First-principles data

amorphous ternary oxide containing indium and zinc in a mole ratio of 5 to 1, In atom (bonded to 6 O at 2.10 to 2.37 Å), defect-free, quenched sample 6 by r²SCAN (remark: such values missed their lab check, which had only other elements; a learned potential made the glass) -> ¹¹⁵In quadrupolar coupling constant C_Q 173 MHz, quadrupolar asymmetry parameter ηQ 0.55